With RPBE//r2SCAN+rVV10, we obtain for the reaction H2 → H* + H* (dissociative adsorption) on adsorbate-free β-Ga2O3(010) (1.37 nm² surface cell) (remark: not checked against measurements) an adsorption energy prior to reaction, negative for binding of 0.03 eV and an E(product, best site found) − E(separated reactants) of -1.17 eV. With HSE06-D3(BJ)//r2SCAN+rVV10, we obtain for the etch step ClF3(g) → ClF2 (near the surface, with no covalent bond to it) + F (on 1 Se), where the ClF2 is held as an anion (ClF3 breaking its Cl-F bond) on monolayer MoSe2 (1.51 nm² surface cell) (remark: not checked against measurements) a pre-reaction adsorption energy (negative = favorable) of -0.34 eV and an E(product) − E(separated reactants) of -0.86 eV. Calculations on the etch step (*Si)2(*SiH)Si• + C2F6(g) → (*Si)2(*SiH)SiF + CF3(CF2)(g) (the dangling bond taking F from C2F6) on Si(100)-(2×1), with one H on each dimer atom (1.18 nm² cell) with HSE06-D3(BJ)//r2SCAN+rVV10 with a ωB97M-V cluster correction (remark: not checked against measurements) yield a pre-reaction adsorption energy (negative = favorable) of -0.20 eV, an energy of the separated products relative to the separated reactants of -0.43 eV, a reaction energy from separated reactants to adsorbed products of -0.64 eV and a desorption energy of the gas-phase product of 0.21 eV. Calculations on the reaction (O)2Si(OEt)2* + H2O → (O)2Si(OH)(OEt)* + EtOH (co-reactant's ligand exchange; following O-H* + Si(OEt)4 → O-Si(OEt)3* + EtOH and then O-H* + O-Si(OEt)3* → (O)2Si(OEt)2* + EtOH; the grafted Si is bonded to two O of the surface) on amorphous SiO2 surface with 4.1 OH groups per square nanometer (1.45 nm² supercell) with HSE06-D3(BJ)//r2SCAN+rVV10 (remark: not checked against measurements; one patch of a glass that a learned potential made) yield an adsorption energy prior to reaction (negative values indicate binding) of -0.47 eV, an energy of the separated products relative to the separated reactants of 0.25 eV, an E(separated products) − E(separated reactants) at the best site found of 0.01 eV, a reaction energy from isolated reactants to adsorbed products (before desorption) of -0.47 eV and a desorption energy of the gas-phase product of 0.72 eV.